Within harmonic transition-state theory on rev-vdW-DF2, Mo(C6H6)2(ads) → Mo(C6H6)(ads) + C6H6(ads) on H-covered Mo(110), initial H coverage 4.6 atoms nm⁻² (1.75 nm² cell) (remark: this method missed its lab check on clean surfaces' barriers; a lower path, on which other bonds change too, may exist; the path may rise further; any barrier to entering the layer is left out; only an estimate, as no saddle converged; may be too fast, as any rise to the separated fragments isn't counted) is found to have a decadic logarithm of the reactive sticking coefficient at 300 °C in the absence of blocking by the layer of 0.0.

Within harmonic transition-state theory on r²SCAN+rVV10//rev-vdW-DF2, the surface reaction CH3CH(CH3)OH_ads → CH3CH(CH2)OH_ads + H_ads on Rh(111) with 9.9 × 10¹⁴ cm⁻² of preadsorbed CO (1.01 nm² cell) (remark: the same calculation in rev-vdW-DF2 missed its lab check on clean surfaces' barriers; any barrier to entering the layer is left out; the slab's lower magnetic state isn't used; may be too fast, as any rise to the separated fragments isn't counted) is found to have a decadic logarithm of the reactive sticking coefficient at 300 °C in the absence of blocking by the layer of -2.2.

Within harmonic transition-state theory on RPBE//rev-vdW-DF2, the reaction RuCp2* → Ru(Cp)* + (Cp)* on Ru(0001) precovered with 10.1 O per nm² (1.59 nm² cell) (remark: DFT didn't follow the whole path; may be too fast, as any rise to the separated fragments isn't counted) is found to have a decadic logarithm of the reactive sticking coefficient at 300 °C in the absence of blocking by the layer of -27.8.